- OS8 [Pca21]: r²SCAN+D3(BJ) reciprocal of the direction-averaged inverse hole effective mass 1.956 mₑ